{"formula": "Th3P4-type La₃Te₄", "case": "Cl_Te, substitution level 1/16", "xc": "r2SCAN meta-GGA", "unit-cell parameter a [angstrom]": 9.718, "mean dopant-site bond length (CN = 9) [angstrom]": 3.579, "relative change in volume per atom [%]": 0.005}